Simulation summary

GGA-PBEsol predicts that ordered Na<sub>0.5</sub>Cs<sub>0.5</sub>BaCl<sub>3</sub> in R3 (remark: doubtful) has a direction-averaged hole mass m<sub>h</sub> (harmonic mean) of 5.063 m0.

LDA predicts that Na4OBrI in #107 has a direction-averaged hole mass m<sub>h</sub> (harmonic mean) of 1.744 m0.

GGA-PBEsol predicts that LiLa<sub>2</sub>CuO<sub>2</sub>Se<sub>2</sub> in P-4m2 has a direction-averaged hole mass m<sub>h</sub> (harmonic mean) of 0.588 m0, a modulus of rigidity (Hill average) of 43.53 GPa, an isotropic Young's modulus in the Voigt–Reuss–Hill (VRH) scheme of 109.5 GPa, an elastic modulus C<sub>11</sub> of 161.3 GPa and an elastic modulus C<sub>12</sub> of 41.71 GPa.

LAK predicts that Rb<sub>3</sub>YBr<sub>6</sub> in R-3 (remark: doubtful) has a direction-averaged hole mass m<sub>h</sub> (harmonic mean) of 5.069 m0.

GGA-PBEsol predicts that SnHgZn<sub>3</sub>S<sub>3</sub>Te<sub>2</sub> in Cm has a direction-averaged hole mass m<sub>h</sub> (harmonic mean) of 0.346 m0.

r2SCAN+D3(BJ) predicts that Ba<sub>3</sub>La<sub>4</sub>O<sub>9</sub> in R32 has a direction-averaged hole mass m<sub>h</sub> (harmonic mean) of 2.386 m0.

optPBE-vdW predicts that Sn3Ge3SeSTe4 in Cm has a direction-averaged hole mass m<sub>h</sub> (harmonic mean) of 0.207 m0.

HSE gives Cs<sub>2</sub>NaAlBr<sub>3</sub>F<sub>3</sub> in Fmm2 a direction-averaged hole mass m<sub>h</sub> (harmonic mean) of 1.009 m0.

HSE06+D3(BJ) gives H<sub>2</sub>InI<sub>2</sub>Br<sub>3</sub> in P1 (remark: doubtful) a direction-averaged hole mass m<sub>h</sub> (harmonic mean) of 1.131 m0.

GGA-PBEsol predicts that Cd<sub>2</sub>BiSbO<sub>6</sub> in R-3 has a direction-averaged hole mass m<sub>h</sub> (harmonic mean) of 1.400 m0, a modulus of rigidity (Hill average) of 61.77 GPa, an isotropic Young's modulus in the Voigt–Reuss–Hill (VRH) scheme of 161.6 GPa, an elastic modulus C<sub>11</sub> of 257.0 GPa and an elastic modulus C<sub>12</sub> of 123.8 GPa.

r²SCAN gives CdY2O4 in Cmcm (remark: doubtful) a direction-averaged hole mass m<sub>h</sub> (harmonic mean) of 1.012 m0.

LDA gives Cd2MgAsClI2 in Pm (remark: doubtful) a direction-averaged hole mass m<sub>h</sub> (harmonic mean) of 0.305 m0.

GGA-PBEsol predicts that ordered Si<sub>0.5</sub>Ge<sub>0.5</sub>N in Pmn2<sub>1</sub> has a direction-averaged hole mass m<sub>h</sub> (harmonic mean) of 0.359 m0, a modulus of rigidity (Hill average) of 68.01 GPa, an isotropic Young's modulus in the Voigt–Reuss–Hill (VRH) scheme of 174.7 GPa, a highest zone-center phonon frequency of the computed cell of 962.2 cm⁻¹, a formation energy referenced to the Pnnm phases of SiN and GeN of -17.43 meV/atom and a Poisson's ratio (Hill) of 0.285.

vdW-DF-cx gives Al2AsPSe6Te2 in P1 a direction-averaged hole mass m<sub>h</sub> (harmonic mean) of 0.493 m0.

r²SCAN predicts that CaPb<sub>2</sub>F<sub>6</sub> in Immm has a direction-averaged hole mass m<sub>h</sub> (harmonic mean) of 3.015 m0.

r²SCAN gives TlTaF6 in Fm-3m a direction-averaged hole mass m<sub>h</sub> (harmonic mean) of 1.019 m0.

mBJ gives KBa<sub>2</sub>PO in P4/mmm a direction-averaged hole mass m<sub>h</sub> (harmonic mean) of 0.443 m0.

MS-B86bl predicts that Ca<sub>2</sub>SiSe<sub>5</sub> in Cm has a direction-averaged hole mass m<sub>h</sub> (harmonic mean) of 0.733 m0.

r²SCAN predicts that CuTaO3 in R-3 (remark: doubtful) has a direction-averaged hole mass m<sub>h</sub> (harmonic mean) of 4.583 m0.

HSE gives Cs<sub>2</sub>N<sub>3</sub>I in P4/mbm (remark: doubtful) a direction-averaged hole mass m<sub>h</sub> (harmonic mean) of 1.560 m0.

r²SCAN predicts that ordered PbSnSe<sub>0.5</sub>Te<sub>1.5</sub> in R-3m (remark: doubtful) has a direction-averaged hole mass m<sub>h</sub> (harmonic mean) of 0.076 m0.

r²SCAN gives ordered ScAl<sub>0.5</sub>In<sub>0.5</sub>O<sub>3</sub> in P2<sub>1</sub>/c a direction-averaged hole mass m<sub>h</sub> (harmonic mean) of 2.493 m0 and a highest zone-center phonon frequency of the computed cell of 703.3 cm⁻¹.

GLLB-SC predicts that MgGeS<sub>2</sub> in R-3m has a direction-averaged hole mass m<sub>h</sub> (harmonic mean) of 0.639 m0.

LDA predicts that SrPH in R3m has a direction-averaged hole mass m<sub>h</sub> (harmonic mean) of 0.300 m0.

HSE gives Sr<sub>5</sub>CaAs<sub>4</sub>P<sub>2</sub> in Amm2 a direction-averaged hole mass m<sub>h</sub> (harmonic mean) of 0.546 m0 and a formation energy referenced to the P-62m phases of Ca<sub>3</sub>As<sub>2</sub>P and Sr<sub>3</sub>As<sub>2</sub>P of 5.026 meV/atom.

r²SCAN gives MgCdSeTe in R3m a direction-averaged hole mass m<sub>h</sub> (harmonic mean) of 0.314 m0.

MS1 predicts that SrSnS<sub>2</sub> in Pm has a direction-averaged hole mass m<sub>h</sub> (harmonic mean) of 0.201 m0.

GGA-PBEsol predicts that NaMoIn2F6 in Fm-3m (remark: doubtful) has a direction-averaged hole mass m<sub>h</sub> (harmonic mean) of 7.233 m0.

LDA predicts that KNaCdS2 in P2/c (remark: doubtful) has a direction-averaged hole mass m<sub>h</sub> (harmonic mean) of 2.310 m0.

revTPSS gives Au<sub>3</sub>NbSe<sub>2</sub>STe in Cm a direction-averaged hole mass m<sub>h</sub> (harmonic mean) of 0.418 m0.

N12 predicts that CsKCdO2 in C2/m has a direction-averaged hole mass m<sub>h</sub> (harmonic mean) of 2.988 m0.

OFR2 predicts that LuInB2O6 in R-3 has a direction-averaged hole mass m<sub>h</sub> (harmonic mean) of 1.512 m0.